Simulation summary

With r²SCAN+U, we obtain for a neutral vanadium vacancy (Vac<sub>V</sub>) in VTi<sub>3</sub>O<sub>8</sub> in C222 a change in total cell magnetization due to one vacancy of -5 μ_B.
With DFT (r2SCAN), we obtain for a neutral Pd vacancy in LaPd2Ga3 in P6/mmm a change in total cell magnetization due to one vacancy of 0.00 μ_B.